Simulation summary

Calculations on a C atom (bonded to 3 H and N; one of 6 alike) of gaseous tris(dimethylamino)arsine (As(NMe2)3) (one molecule in free space) with PBEsol ΔSCF on r²SCAN+rVV10 geometries (remark: its lab check passed, but lacked some of these elements) yield a C 1s core ionization energy (vacuum-level reference, calibrated using one measured peak) of 290.88 eV and a C 1s core-level shift with respect to C bound to 4 H atoms in gaseous CH4 of 0.04 eV.
Calculations on bcc W asymmetric Σ27 35.4° (1 -4 1)/(-11 -4 5) grain boundary with interstitial C (site 1 of 77, sorted from most to least stable with an ML potential, 0.78 solute atoms nm⁻²) with r2SCAN (remark: the solute changed the boundary's structure) yield a closest C-W approach of 2.11 Å, a Bader charge on the carbon solute of -1.65 e and a carbon solute atomic volume from Voronoi tessellation of 10.9 Å3.
With scalar-relativistic MP2, we obtain for an isolated system of one neutral lithium atom and one neutral lutetium atom (lowest electronic state found, head-on collision, vs. center-of-mass energy) (remark: not checked against measurements) an internuclear separation at closest approach for E = 1 eV of 2.089 Å, an internuclear separation at closest approach for E = 3 eV of 1.689 Å, an internuclear separation at closest approach for E = 10 eV of 1.303 Å, an internuclear separation at closest approach for E = 30 eV of 1.019 Å, an internuclear separation at closest approach for E = 100 eV of 0.737 Å and an internuclear separation at closest approach for E = 300 eV of 0.525 Å.
Calculations on the reaction HfCl4 → HfCl3* + Cl* at a full inhibitor layer of butanethiol (bound by BuSH → C4H9S* + H*; 0.7 per nm²) on amorphous SiO2 after drying, with exposed, strained Si and a free OH coverage of 1.4 per nm² (1.45 nm² slab cell, gas phase at 10 Pa) with transition-state theory on rev-vdW-DF2//r²SCAN+rVV10 (remark: not checked against measurements; from a constrained structure, not a true saddle; one patch of a glass that a learned potential made; the product can fall back, so it assumes a further step that takes 1 s; the slab has a lower form; with estimated vibrations) yield a log10(net TOF / s⁻¹) at 150 °C, without competing reactions of -2.8, a log10(net TOF / s⁻¹) at 250 °C, without competing reactions of -4.7 and a log10(net TOF / s⁻¹) at 350 °C, without competing reactions of -5.9.
Calculations on Al on Os's site paired with one Os vacancy in cubic OsAl in #221 with RPBE (remark: the same calculation in r2SCAN missed its lab check on diffusion in compounds; uses lower magnetic states in which it wasn't relaxed) yield an effective energy of formation of the defect at 300 °C, stoichiometric crystal of 2.20 eV.
Calculations on the polar Pca2₁ phase of Hf0.5Zr0.5O2 with 6.25 cat.% Ti (epitaxially strained to the (001) plane of the polar phase at +2% biaxial strain, in its own lowest-energy orientation, single Hf15Zr15Ti2O64 SQS) with LDA (remark: not checked against measurements) yield a shortest edge length of the pseudo-cubic unit cell of 4.916 Å, a second-longest pseudocubic lattice parameter of 5.076 Å and a longest pseudocubic lattice parameter of 5.289 Å.
Calculations on pyrite-type NiAs2 in #205 (structure optimized with r2SCAN) with LAK yield a ρ₀λ figure of merit in the constant-mean-free-path approximation of 50.1 ×10⁻¹⁶ Ω m².
With r²SCAN ΔSCF, we obtain for an O atom (neighbours Ga at 1.82 Å (which has 4 O), Zn at 1.94 Å (4 O), In at 2.04 Å (4 O)) in amorphous InGaZnO4 with a low mass density of 4.75 g cm⁻³ (no defects, quench #2) (remark: not checked against measurements; a learned potential made the glass) an O 1s core-level binding energy shift relative to the O average in the defect-free film of -0.13 eV.
With r²SCAN+rVV10 with PBEsol's Born charges and ε∞, we obtain for perovskite SrTiO3 with 4 Sr replaced by Ba in a supercell of 8 formula units (one quasi-random cell, (001) film at +3% biaxial strain, space group Ama2, pseudocubic axes a ≤ b, single domain at 0 K and fixed strain) (remark: this method missed its lab check; for one orientation of the dopants; the cell is polar, so this may be a frozen ferroelectric's response; omits the quantum motion that keeps real SrTiO3 non-polar) a mean static dielectric constant ε0 of 44.8, a static dielectric constant perpendicular to the film of 67.1, a static dielectric tensor component εaa of 33.6, a static κ along the b axis of 33.6 and a static relative permittivity along the c axis of 67.1.
Calculations on the reaction 3 Al(CH3)3(g) + TiI4(g) → Al3Ti(s) + 5/2 C2H6(g) + 4 CH3I(g) with rev-vdW-DF2 (remark: this method missed its lab check, putting depositions too far uphill) yield an E_elec(products) − E_elec(reactants) of 1.27 eV, a Gibbs reaction energy at 200 °C, all gases at 1 bar each of 0.95 eV, a Gibbs reaction energy at 300 °C, all gases at 1 bar each of 0.84 eV and a Gibbs reaction energy at 400 °C, all gases at 1 bar each of 0.74 eV.
Calculations on SiH2 adsorbed on bare Mo(110) (coverage 0.89 per nm², reacted: split into SiH (on Mo) and H (on Mo), 1 Si-H bond opened) with vdW-DF2 (remark: the same calculation in r2SCAN+rVV10 missed its lab check; other products may be lower) yield a reactive adsorption energy relative to the gas-phase molecule (negative = exothermic) of -3.47 eV.
Calculations on the aqueous conversion of [Y(HO2)2(OH)(H2O)3] (distorted dodecahedral, singlet, ligand bound by 2 O and 2 OH, protonated at coordinated O ×2) to [Y(HO2)2(OH)(H2O)4] (dodecahedral, singlet, ligand bound by 2 O and 1 OH, protonated at O and coordinated O) (balanced by liquid water; ligand, in any protonation state: peroxide) with ωB97M-V/SMD//B3LYP-D4 with no outer waters (remark: not checked against measurements) yield a ΔG° at 25 °C of 15.3 kJ mol⁻¹.